DFT results

AgAl2YZn in I4mm | DFT-HSE06 (remark: without LO-TO splitting) | highest optical phonon frequency at Γ 284 cm⁻¹
Ga2Al2NP3 in C2 | GFN1-xTB (tight binding) | V/N 19 Å^3/atom
spinel MgO4Ti2 | r2SCAN-L | V/N 11 Å^3/atom
GeMg2Pt2Si3Sr2 in C2 | DFT-r2SCAN (remark: without LO-TO splitting) | highest optical phonon frequency at Γ 372 cm⁻¹